DFT results

[r²SCAN on r²SCAN+rVV10 geometries] Na₂Si₂O₅ with an amorphous structure, reaction Si-O + H2O → Si-OH + H-O of one molecule with one Si-O bond, for cleavage of an individual 1.57 Å Si–O bond chosen for a low-lying transition state, target Si bearing 4 O, departing O shared by 1 Si and 3 Na at 119°, 119° and 120° to that bond (remark: barely checked against measurements; a learned potential made the glass; other bonds change too; probably about 0.2 eV too low, to judge by coupled cluster on molecules; the search is unsure in glasses with a metal; the attacked bond doesn't fully break): transition-state energy (relative to the free gas and the empty glass) = 0.19 eV
[r²SCAN+rVV10] hydroxylated (101) face of α-cristobalite (SiO₂) bearing 4.9 Q³ silanols per nm², etch step (*O)2(*S)SiF + HF(g) + HF(g) → (*O)2SiF2 + *SH + HF(g) (HF breaking the Si-S back bond, with a second HF as the proton's relay; S in place of one of the site's O neighbours), supercell cross-section 1.63 nm²: highest occupied level of the slab (after the step, with any gaseous product gone, relative to vacuum) = -6.81 eV, lowest unoccupied level of the slab (after the step, with any gaseous product gone, relative to vacuum) = -1.51 eV, change in the cell's outward dipole (after the step, with any gaseous product gone, from the surface before the step) = 0.10 e Å
[r²SCAN+rVV10] H-terminated Si(110) (except at the reaction site), reaction GeH3SiH3(g) → GeH2SiH3* + H* (dissociative adsorption) at two bonded surface atoms (bare Si and bare Si), slab area 1.25 nm² per cell (remark: this method missed its lab check on barriers): activation barrier (from the adsorbed state) = 0.37 eV, transition-state energy (relative to the separated reactants) = -0.20 eV, reverse barrier = 2.41 eV, overall barrier (largest rise from any state to a later one) = 0.37 eV
[r²SCAN-D4/SMD//B3LYP-D4] the aqueous cleavage of the Hf-O bond of Hf(OH)3-OTi(OH)3 (a cluster model of doped or mixed HfO2) by water, 3 further explicit waters, in pure water, hydrolysis (remark: this method missed its lab check; the metal has fewer neighbors than in many solids, so may react far more easily than its film; the metal may hold too few waters; ωB97M-V's barriers on metals are below measured ones; forms with a further bridge, which can be much lower, were left out): Gibbs energy barrier at 25 °C (largest rise from the reactants or any minimum reached first) = 67.3 kJ/mol, log10 of the Eyring rate per bond in s⁻¹ (25 °C, in pure water) = 1.0
[r²SCAN-D4/SMD//B3LYP-D4 with 12 explicit outer waters] reaction [RuF₃(OH)(H₂O)₂] + HF ⇌ [RuF₄(H₂O)₂] + H₂O in aqueous solution (remark: not checked against measurements, and ωB97M-V/SMD's mean absolute error on binding constants is 1.8 log units): log10 of the equilibrium constant at 25 °C = -2.0
[ωB97M-V//PBE0-D3(BJ)] gas-phase reaction AlEt2Cl + H2O → AlEtCl(OH) + C2H6 (remark: not checked against measurements; the reactants first form a complex; the barrier from the reactants' complex may be much higher): activation enthalpy at 298 K (one step, from separated reactants) = -14.1 kJ/mol, Gibbs energy of activation at 298 K and 1 bar (one step, from separated reactants) = 32 kJ/mol, Gibbs energy of activation at 500 K and 1 bar (one step, from separated reactants) = 64 kJ/mol, Gibbs energy of activation at 700 K and 1 bar (one step, from separated reactants) = 95 kJ/mol
[HSE06 ΔSCF on r²SCAN+rVV10 geometries] bare monoclinic HfO2(-111), surface Hf atom (bonded to 7 O, and to O of the adsorbate; 1.5 Å below the adsorbate-free surface's top heavy atom) beside reacted H2O2 (split into HO2 (on Hf) and H (on O)), coverage 0.76 per nm² (remark: its lab check passed, but had no case like this; its calibration, in a metal, may not carry over; other products may be lower; less sure for a transition metal in a compound): core-level Hf 4f7/2 binding energy (from the vacuum level of the adsorbate-free surface, calibrated to one measured line) = 21.72 eV
[r²SCAN+rVV10] a-InGaZnO₄ with surface OH (rearranged structure) after OH → F exchange at 6.9 sites/nm², 1.16 nm^2 surface supercell (remark: from a provisional projection; one patch of a glass that a learned potential made): mean ICOHP of the intact back bonds to O before the modification (surface Ga bonded to 1 F of the added atoms) = -6.03 eV, mean ICOHP of the intact back bonds to O after the modification (surface Ga bonded to 1 F of the added atoms) = -6.10 eV
[DFT (r2SCAN)] Σ5 (210)[001] symmetric tilt grain boundary in β-Sn (remark: r2SCAN puts another bulk phase lower): shortest Sn-Sn distance = 3.02 Å
[harmonic transition-state theory on rev-vdW-DF2] reaction HI* + O* → OH* + I* on Ni/Si-terminated NiSi(111) (remark: this method missed its lab check on barriers): log10 of the forward rate constant in s⁻¹ (200 °C, per site at unit coverages) = 11.2, log10 of the forward rate constant in s⁻¹ (300 °C, per site at unit coverages) = 11.3, log10 of the forward rate constant in s⁻¹ (400 °C, per site at unit coverages) = 11.3, log10 of the backward rate constant in s⁻¹ (300 °C, per site at unit coverages) = 0.0
[rev-vdW-DF2] reaction Co(iPr-dad)2* → Co(CH3CH(CH3)NCHCNCH(CH3)CH3)(iPr-dad)* + H* on Si-terminated CoSi2(111), iPr-dad: 1,4-diisopropyl-1,4-diazabutadiene (remark: this method missed its lab check): activation barrier from the adsorbed reactant = 0.79 eV, energy of the transition state relative to the gas-phase reactant = -0.71 eV
[DFT (LDA)] tetragonal (P42/nmc) ZrO2 with Gd on 12.5% of the cation sites, Ce on 6.25% of the cation sites and compensating vacancies on 3.12% of the O sites, stress-free, one quasi-random Zr26Gd4Ce2O62 cell (remark: not checked against measurements; 4f levels left out): theoretical band gap (counting any defect levels) = 2.17 eV